formula & symmetry & case & method & remark & highest optical phonon frequency at Γ [1/cm] \\
\hline
ordered In0.5Ga0.5S & P21/m & +2.4% biaxial strain in the (010) plane & HSE & without LO-TO splitting & 424 \\
LaIr2P2 & I4/mmm & at 6 GPa & HSE & without LO-TO splitting & 434 \\
BeZn3S4 & P-43m & - & DFT-LDA & without LO-TO splitting & 522 \\
LaBiGa2O6 & Imm2 & - & r²SCAN & without LO-TO splitting & 702 \\
Ti4CdAg & P4/mmm & - & MACE-MPA-0 (machine-learned potential) & without LO-TO splitting & 273 \\
ordered MgSe0.5Te0.5 & R3m & -2.4% biaxial strain in the (0001) plane & r²SCAN & without LO-TO splitting & 315 \\
MgScNO & Pmma & - & SevenNet-0 (machine-learned potential) & without LO-TO splitting & 571 \\
SO3 & P21/c & +1% biaxial strain in the (010) plane & rVV10 & without LO-TO splitting & 1428 \\
Zn2CdSe2Te & Cmc21 & - & DFT-LDA & without LO-TO splitting & 228 \\
TaPd2 & I4/mmm & - & GGA-PBEsol & without LO-TO splitting & 218 \\
PbO & Pnma & at 1 GPa & rVV10 & without LO-TO splitting & 471 \\
Y2NiZnSi2 & Pmm2 & - & GGA-PBEsol & without LO-TO splitting & 377 \\
Zr6CuSn & Pm-3 & - & PET-OMat-S (machine-learned potential) & without LO-TO splitting & 238 \\
NaH4WNS4 & I-4 & - & PET-MAD-S 1.6+D3(BJ) (machine-learned potential) & without LO-TO splitting & 3242 \\
ZrAgAu & I4mm & on the lattice of TiAgAu & GGA-PBEsol & without LO-TO splitting & 242 \\
AgGaSe2O8 & C2/m & - & GGA-PBEsol & without LO-TO splitting & 915 \\